DFT results

Compound  Space group  Method  Result
FrTlS₂O₈  R3̄  DFT-r2SCAN  volume 16.7 Å³ per atom
Mn₆O₅F₇  P1  r2SCAN+U  shortest Mn–O distance 1.85 Å; shortest Mn–F distance 1.93 Å
NiPo₂  P3̄m1  r2SCAN+rVV10  volume 25.2 Å³ per atom
intermetallic Ce₅Rh₄  Pnma  DFT-r2SCAN  magnetization M 0.50 Bohr magnetons per atom